First-principles data

CuScAsCl (R3m, rhombohedral), 2D slab, 1 layer
functional: PBE+D3(BJ)
energy of cleavage: 0.39 J m-2

CuSe (P4/nmm, tetragonal), 2D slab, 4 layers
functional: PBE+D3(BJ)
energy of cleavage: 0.77 J m-2

γ-InSe (R3m), sheet, 2 layers
functional: PET-OMAD-S+D3(BJ) (machine-learned potential)
energy of cleavage: 0.52 J m-2

BiSbSeTe2 (R3m), sheet, 1 layer
functional: PET-MAD-S 1.6+D3(BJ) (machine-learned potential)
energy of cleavage: 0.37 J m-2

WMoS2Se2 (Cm, monoclinic), 2D slab, 2 layers
functional: r²SCAN+D3(BJ)
energy of cleavage: 0.47 J m-2

Al2TeSe (R3m, rhombohedral), 2D slab, 2 layers
functional: MACE-MPA-0+D3(BJ) (machine-learned potential)
energy of cleavage: 0.25 J m-2

α-SnO (P4/nmm, tetragonal), 2D slab, 2 layers
functional: PBE+D3(BJ)
energy of cleavage: 0.57 J m-2

TiS2 (P-3m1, trigonal), 2D slab, 1 layer
functional: PBE+D3(BJ)
energy of cleavage: 0.53 J m-2

AlCl3 (C2/m), sheet, 1 layer
functional: PBE+D3(BJ)
energy of cleavage: 0.18 J m-2

rhombohedral Bi2Te3, 2D slab, 1 layer
functional: r²SCAN+D3(BJ)
energy of cleavage: 0.32 J m-2

BiSbTe3 (R-3m, rhombohedral), 2D slab, 2 layers
functional: r²SCAN+D4
energy of cleavage: 0.25 J m-2

ZrSnSe4 (P2/m, monoclinic), 2D slab, 2 layers
functional: PBE+D3(BJ)
energy of cleavage: 0.41 J m-2